Computed values

[r²SCAN+rVV10] orthorhombic mercury hydroxyfluoride (Hg(OH)F) [P212121]: total magnetic moment per atom = 0.00 μB per atom
[r²SCAN] orthorhombic YWB4 [Immm]: total magnetic moment per atom = 0.00 μB per atom
[r²SCAN+rVV10] CuHg3Cd8Te12 [P1]: total magnetic moment per atom = 0.00 μB per atom
[HSE06] monoclinic Sr3In2(PO4)4 [P21/c]: total magnetic moment per atom = 0.00 μB per atom
[r²SCAN] orthorhombic Er3InS6 [Cmc21] (remark: 4f moments left out): total magnetic moment per atom = 0.00 μB per atom
[HSEsol] lanarkite-type lead oxymolybdate: total magnetic moment per atom = 0.00 μB per atom
[r²SCAN] tetragonal DyNi4As3 [P4/mmm] (remark: 4f moments left out): total magnetic moment per atom = 0.00 μB per atom
[r²SCAN] tetragonal TlAg7Al8S16 [I-4]: total magnetic moment per atom = 0.00 μB per atom
[r²SCAN] monoclinic Cu3SnP7 [P21/m]: total magnetic moment per atom = 0.00 μB per atom
[r²SCAN] monoclinic Ca7CoZr12O32 [Cm] (remark: the magnetic order is undecided): total magnetic moment per atom = 0.06 μB per atom
[MS2] Sc17Ru9Hg9 [Cm]: total magnetic moment per atom = 0.00 μB per atom
[r²SCANh] tetragonal CuIn2PSe2 [I-4m2]: total magnetic moment per atom = 0.00 μB per atom
[r²SCAN] Ba3CdTa2O9 [P-3m1]: total magnetic moment per atom = 0.00 μB per atom
[r²SCANh] cubic Mg3NiO4 [Pm-3m]: total magnetic moment per atom = 0.00 μB per atom
[r²SCAN] cubic TiRh4In3 [Im-3m]: total magnetic moment per atom = 0.00 μB per atom
[r²SCAN] monoclinic BaZnAs2O7 [P21/c]: total magnetic moment per atom = 0.00 μB per atom
[r²SCAN] Y4BiSe2 [Cmcm]: total magnetic moment per atom = 0.00 μB per atom
[r²SCAN] GdIr3B2 [P6/mmm] (remark: the magnetic order is undecided): total magnetic moment per atom = 1.22 μB per atom
[r²SCAN+rVV10] rhombohedral CaZr4Se8 [R-3m]: total magnetic moment per atom = 0.00 μB per atom
[r²SCAN] orthorhombic LaCu4Al6 [Pbam]: total magnetic moment per atom = 0.00 μB per atom
[r²SCAN] orthorhombic CaPd5P2 [Immm]: total magnetic moment per atom = 0.00 μB per atom
[r²SCAN+U] NdFe3(BO3)4 [R32] (remark: 4f moments left out): total magnetic moment per atom = 0.00 μB per atom
[r²SCAN+rVV10] Tb3AlC [Pm-3m] (remark: 4f moments left out): total magnetic moment per atom = 0.00 μB per atom
[r²SCAN] orthorhombic Mn2RhSn3 [Cmmm]: total magnetic moment per atom = 0.00 μB per atom
[r²SCAN+rVV10] orthorhombic CsHgScTe3 [Cmcm]: total magnetic moment per atom = 0.00 μB per atom
[r²SCAN+rVV10] stannite-type CZSiS: total magnetic moment per atom = 0.00 μB per atom
[HSE06] Ba3Ta2O8 [R-3m]: total magnetic moment per atom = 0.00 μB per atom
[r²SCAN+rVV10] orthorhombic K2Zn3Se4 [Ibam]: total magnetic moment per atom = 0.00 μB per atom
[HSE06+D3] trigonal Sn2Sb2Se4S [P-3m1]: total magnetic moment per atom = 0.00 μB per atom
[r²SCAN+rVV10] Sc3Ir2In3 [P-62m]: total magnetic moment per atom = 0.00 μB per atom
[r²SCANh] trigonal Ca7Ag16SnSe16 [P-3m1]: total magnetic moment per atom = 0.00 μB per atom
[r²SCAN] TlMgBr3 [Cmcm]: total magnetic moment per atom = 0.00 μB per atom